DFT results

Task: estimate the optB88-vdW//r2SCAN+rVV10 result for the reaction Rh(acac)3 → Rh(acac)2* + acac* (Rh(acac)3 = tris(acetylacetonato)rhodium) on bare Ru(0001) (1.57 nm² cell) (remark: r2SCAN+rVV10 missed its lab check on barriers; crowded by its periodic images; from a constrained structure, not a true saddle; the adsorbed molecule has a nearly broken bond).
Answer: activation barrier (from the adsorbed state) 0.86 eV

Q: What does transition-state theory on ωB97M-V//r2SCAN+rVV10 give for (ethylcyclopentadienyl)(pyrrolyl)ruthenium adsorbed on a full inhibitor layer of (dimethylamino)trimethylsilane (bound by SiMe3(NMe2) + H* → SiC3H9* + C2H7N; 2.8 per nm²), less one molecule per cell, on OH-terminated amorphous SiO2 (4.1 OH nm⁻²) (1.45 nm² cell) (remark: not checked against measurements; one patch of a glass that a learned potential made; the slab has a lower form; with estimated vibrations)?
A: The Arrhenius activation energy of molecular desorption (250 °C) is 0.73 eV, the log10 of the rate constant of molecular desorption in s⁻¹ (150 °C) is 9.3, the log10 of the rate constant of molecular desorption in s⁻¹ (250 °C) is 11.0 and the log10 of the rate constant of molecular desorption in s⁻¹ (350 °C) is 12.1.